perovskite ZnGeO3 (space group #62), Te_Zn defect, 1 in 8 by r2SCAN+rVV10 => substitution energy E_sub 5.89 eV
NbW3S6Te2 (space group #156), N_S defect (site 2 of 6), 1 in 18 by HSE06+D3(BJ) => electronic DOS in a window of about ±0.4 eV centered on the Fermi energy 0.282 states/eV per atom
(11-20) ordered CaAuAs0.5Sb0.5 surface (space group #156), 6.8 Å film by r²SCAN (remark: doubtful: it includes the strain energy of another functional's geometry) => surface energy per unit area 0.59 J m-2
CdHgC4N4Se4 (space group P1) by HSE06 => calculated largest eigenvalue gap in the neighborhood of the Fermi level 3.282 eV, calculated E_LUMO − E_HOMO 3.282 eV
Hf2Ta2Te3SSe4 (space group Cm) by rev-vdW-DF2 => electronic DOS in a window of about ±0.4 eV centered on the Fermi energy 0.431 states/eV per atom, formation energy referenced to the P2/m phases of HfTaS2Se2 and HfTaTe2Se2 4.504 meV atom⁻¹
Ba2Ag2AsSb (space group P-6m2), (11-20) surface, 7.0 Å film by r²SCAN => ionization potential 3.74 eV
ordered Y2Co2In0.5Ga0.5 (space group #83) by r²SCAN (remark: doubtful: it relaxed to a cell whose proportions differ from the given one's by over 8%) => cell volume per atom 19.9 Å^3/atom
PbSnTe2 (space group #38), Al_Sn defect, 1 in 6 by r2SCAN+rVV10 => substitution energy E_sub 0.44 eV
(010) La3Ni4Ga2 surface (space group #12), 8.4 Å film by HSE06 => vacuum work function 3.23 eV
UO2F2 (space group #166), two-dimensional crystal, 2 layers by rVV10 => m_h* (harmonic average over directions) 6.185 m_e
Ga3NPAs (space group #156), neutral V_P defect (site 1 of 2), 48-atom cell, from the pure elements by PBEsol (remark: doubtful) => defect formation energy 2.63 eV
wurtz-stannite Cu2MnSiSe4, Pd_Cu defect, 1 in 8 by PBEsol => cell spin magnetic moment 19 Bohr magnetons, largest atomic spin magnetic moment 4.141 Bohr magnetons